Compound	Case	Functional	Remark	Site-projected s spin magnetisation (PAW sphere) [electrons]	l = 1 projected spin population in the atom's PAW augmentation sphere [electrons]	Spin-up minus spin-down d occupation in the atom's PAW sphere [electrons]
amorphous InGaZnO₄	Zn atom (neighbours O at 1.91, 1.95, 1.98 and 2.02 Å; H at 1.76 Å; nearest metal Zn at 2.89 Å; 1.76 Å from the defect) at interstitial H (charge 0; as H on metal; nearest metals Zn at 1.8 Å, Zn at 2.4 Å, Ga at 2.4 Å, In at 2.5 Å and In at 2.9 Å)	LAK on r2SCAN geometries	a learned potential made the glass; this form is never the stable one in HSE06	-0.014	-0.010	0.091